Computed values

At the harmonic transition-state theory on optB88-vdW//rev-vdW-DF2 level, the elementary step MoCl$_5$* + B* → MoCl$_4$* + BCl* on Mo(110) (remark: the same calculation in rev-vdW-DF2 missed its lab check on barriers; a lower path, on which other bonds change too, may exist; only an estimate, as no saddle converged) shows a base-10 logarithm of the per-site forward rate constant in s⁻¹ at 200 °C and unit coverages of 6.1, a base-10 logarithm of the per-site forward rate constant in s⁻¹ at 300 °C and unit coverages of 7.4, a base-10 logarithm of the per-site forward rate constant in s⁻¹ at 400 °C and unit coverages of 8.2 and a common logarithm of the rate constant of the back reaction in s⁻¹ per site, at 300 °C and unit coverages of 0.1.

At the harmonic transition-state theory on r2SCAN+rVV10//rev-vdW-DF2 level, the H-transfer step from adsorbed CCCH$_2$O to the Cu(111) surface, CCCH$_2$O* → CCCHO* + H* (remark: the same calculation in rev-vdW-DF2 missed its lab check on barriers) shows a log10(k$_f$/s⁻¹) at 200 °C of 3.4, a log10(k$_f$/s⁻¹) at 300 °C of 5.2, a log10(k$_f$/s⁻¹) at 400 °C of 6.4 and a common logarithm of the rate constant of the back reaction in s⁻¹ per site, at 300 °C and unit coverages of 5.2.